We ran transition-state theory on ωB97M-V//r2SCAN+rVV10 on bis(ethylcyclopentadienyl)ruthenium adsorbed on a full inhibitor layer of benzotriazole (bound by benzotriazole + OH* → C6H4N3* + H2O; 2.1 per nm²) on amorphous SiO2 with 4.1 OH per nm² (1.45 nm² cell, gas at 10 Pa) (remark: not checked against measurements; one patch of a glass that a learned potential made; the slab has a lower form; with estimated vibrations) and found that its log10(equilibrium coverage) of the molecularly adsorbed species at 250 °C, as a fraction of sites and with reactions neglected is -3.7.